First-principles data

We ran r2SCAN+rVV10 on Sn3SeS2 (space group Pnma) (temperature: 300) and found that its r2SCAN BTE lattice thermal conductivity along c at 300 K is 1.32 W/(m·K).

We ran DFT (r2SCAN) on Ba3SbN (10-10) (space group No. 194) and found that its surface formation energy is 0.5 J/m².

When La3TiO6 (space group No. 36) is calculated with r2SCAN+U with independent particles and r2SCAN+U's gap, the polarization-dependent absorption edge shift is 0.10 eV, the high-frequency dielectric constant ε∞ in the independent-particle approximation is 4.66, the optical absorption coefficient α at 589 nm is 0.48 per μm and the theoretical maximum solar cell efficiency for a film 30 nm thick is 3.3 %.

We ran linear response in r2SCAN on ScC (space group Pmmn) and found that its EPC constant λ calculated with r2SCAN is 0.56.

When NaCaSnBrCl4 (space group No. 14) is calculated with r2SCAN+rVV10, the volume per atom is 25 Å3/atom.

When ordered SnAs0.25P0.75 (space group No. 148) is calculated with r2SCAN+rVV10, the net magnetic moment μ is 0.0 μB per atom.

We ran r2SCAN, with independent particles on ReB3 (space group P-6m2) and found that its film k at 193 nm is 1.67, its index of refraction of the film at 193 nm is 2.26 and its thickness giving an optical density (OD) of 3 at a wavelength of 193 nm is 62 nm.

We ran strained cells' levels (r2SCAN, without spin-orbit coupling) on ordered Sn0.5Ge0.5Te (space group No. 160) (temperature: 600, bands: hse06, carriers: holes, doping: 19) and found that its valence-band deformation potential is 3.2 eV.